We ran vdW-DF-cx on ordered In0.5Al0.5P (R3m) ((0001) in-plane biaxial strain of +1%) and found that its harmonic average of the effective mass of holes over crystal directions is 0.292 mₑ.
When KLaTi2O6 (P4/mmm) ((001) in-plane biaxial strain of -0.8%) is calculated with AM05 (remark: doubtful), the harmonic average of the effective mass of holes over crystal directions is 1.181 mₑ.
We ran MS2 on BaAl2HfO6 (P4/mmm) and found that its harmonic average of the effective mass of holes over crystal directions is 1.909 mₑ.
When WMo3S6Se2 (Pm) (under uniaxial strain of +1% in the [010] direction) is calculated with GFN1-xTB (tight binding) (remark: doubtful: it relaxed to a cell whose proportions differ from the given one's by over 8%), the harmonic average of the effective mass of holes over crystal directions is 0.950 mₑ, the strain energy per atom is 0.813 meV atom⁻¹ and the uniaxial stress (+ tensile, − compressive) is 1.420 GPa.
We ran PBEsol on MgNiO2 (R-3m) ((0001) in-plane biaxial strain of +2.4%) (remark: doubtful) and found that its harmonic average of the effective mass of holes over crystal directions is 3.784 mₑ.
We ran r2SCAN on 4H-SiC (P63mc) and found that its harmonic average of the effective mass of holes over crystal directions is 0.599 mₑ. In experiments on SiC (P63mc), the hole mass is 1 m_e (4H, 300 K).
We ran PBE on Mg4Sn2SiGeO12 (R3) (remark: doubtful) and found that its harmonic average of the effective mass of holes over crystal directions is 2.468 mₑ.
We ran LDA on BiFe2AlO6 (R3) and found that its harmonic average of the effective mass of holes over crystal directions is 1.741 mₑ and its largest local spin magnetic moment μ_spin is 3.567 μB.
We ran PBE on Mg3CdZn2O6 (Cm) ((001) in-plane biaxial strain of +1%) (remark: doubtful) and found that its harmonic average of the effective mass of holes over crystal directions is 0.978 mₑ.
When La3YO6 (P3m1) (under uniaxial strain of -1% in the [1-100] direction) is calculated with PBE (remark: doubtful), the harmonic average of the effective mass of holes over crystal directions is 2.305 mₑ.
When LiH2OCl (Cmcm) (+1.5% equibiaxial strain in (100), other strain components zero) is calculated with PBE (remark: doubtful), the harmonic average of the effective mass of holes over crystal directions is 1.772 mₑ.
When Pb3STe2 (I4/mmm) ((001) in-plane biaxial strain of +1.6%) is calculated with LDA (remark: doubtful), the harmonic average of the effective mass of holes over crystal directions is 0.228 mₑ.
We ran PBE on AlIn2Ga3N6 (Cm) (under uniaxial strain of +0.5% in the [100] direction) and found that its harmonic average of the effective mass of holes over crystal directions is 0.343 mₑ, its strain energy per atom is 0.201 meV atom⁻¹ and its uniaxial stress (+ tensile, − compressive) is 1.095 GPa.
We ran RPBE on Pb2MnHgO4 (P4/mmm) (remark: doubtful: the gap is so narrow that the bands may be inverted) and found that its harmonic average of the effective mass of holes over crystal directions is 0.883 mₑ.
We ran PBE on Mg4SnO5 (R-3m) (in the Mg4ZnO5 lattice) and found that its harmonic average of the effective mass of holes over crystal directions is 1.330 mₑ.
We ran PBE on MgHfSi2O7 (C2) (uniaxially strained by +3% along [010], zero transverse strain) (remark: doubtful) and found that its harmonic average of the effective mass of holes over crystal directions is 2.713 mₑ.